Calculations on orthorhombic PtFeB2 (Pmc21, #26) with PBEsol yield a mean atomic volume of 9.1 Å³/atom.